Computed values

crystal  case  functional  remark  result
reaction AlH3(N(CH3)3)* → AlH2(N(CH3)3)* + H* on Al-terminated Al3Ti(110) precovered with 3.6 N(CH3)2 per nm²  1.4 nm² cell  r²SCAN+rVV10//rev-vdW-DF2  the same calculation in rev-vdW-DF2 missed its lab check on clean surfaces' barriers; the layer rearranges into a higher form than its reference, and a lower one may exist; any barrier to entering the layer is left out  energy of the transition state relative to the gas-phase reactant -0.27 eV
reaction MoCp2Cl2* → Mo(cyclo[CCHCHCHCH])CpCl2* + H* on Mo(110) precovered with 6.8 Cl per nm²  1.75 nm² cell  rev-vdW-DF2  this method missed its lab check on clean surfaces' barriers; any barrier to entering the layer is left out  energy of the transition state relative to the gas-phase reactant -0.75 eV
the reaction Ru(CH2CHCHCH2)(CO)3* → Ru(CH2CHCHCH)(CO)3* + H* on Ru(0001) precovered with 1.9 CH2CHCHCH2 per nm²  1.59 nm² cell  optB88-vdW//rev-vdW-DF2  the same calculation in rev-vdW-DF2 missed its lab check on clean surfaces' barriers  energy of the transition state relative to the gas-phase reactant -3.54 eV; energy of the transition state less that on the clean surface, both relative to the gas 0.12 eV
reaction Ir(EtCp)(chd)* → Ir(cyclo[C(CHCH3)CHCHCHCH])(chd)* + H* on Ir(211) precovered with 5.5 H per nm²  1.82 nm² cell, chd: 1,3-cyclohexadiene  r²SCAN+rVV10//rev-vdW-DF2  the same calculation in rev-vdW-DF2 missed its lab check on clean surfaces' barriers  energy of the transition state relative to the gas-phase reactant -3.59 eV